Simulation summary

Within r²SCAN+rVV10, LaCu2(10-10) (P6/mmm) on MgSb2O6(101) (P42/mnm) is found to have a shortest interatomic distance across the interface of 1.95 Å and an interface dipole of -2.08 eV.

the MgTiO3/GaN interface was studied in r²SCAN with hybrid band edges (remark: a learned potential made the glass; this method failed a lab check: barrier for electrons), where its electron barrier from GaN into MgTiO3 equals 0.886 eV.

ThO2(110) (Fm-3m) on CuGaSe2(110) (I-42d) was studied in r²SCAN+rVV10, where its work of separation (WoS) equals 1.24 J/m², its shortest interatomic distance across the interface equals 1.87 Å and its interface dipole equals -2.83 eV.

Within DFT-r2SCAN, In on InAs(110) is found to have a specific interfacial energy of 0.377 J/m².

Within r²SCAN+rVV10 with HSE06 band edges, LaTaO4(100) (P21/c)/BiFeO3(11-20) (R3c) is found to have a hole barrier from LaTaO4 into BiFeO3 of -1.43 eV and an electron barrier from BiFeO3 into LaTaO4 of 0.185 eV.

Within r²SCAN+rVV10 with HSE06 band edges, Mo(110) deposited on bixbyite-type In2O3(110) is found to have an Ec − EF at the interface of -0.493 eV.

Within r²SCAN+rVV10, Ca(111) (Fm-3m) on Ti2GaC(0001) (P63/mmc) is found to have a work of separation (WoS) of 2.19 J/m², a shortest interatomic distance across the interface of 2.98 Å and a work function difference (Ca minus Ti2GaC) of -1.57 eV.

NdMg2(110) (Fd-3m) on a BAs(110) (F-43m) substrate was studied in r²SCAN+rVV10 with HSE06 band edges (remark: this method failed a lab check: a barrier's change between two metals on one substrate; 4f levels left out), where its Ec − EF at the interface equals 1.32 eV and its EF − Ev at the interface equals 0.431 eV.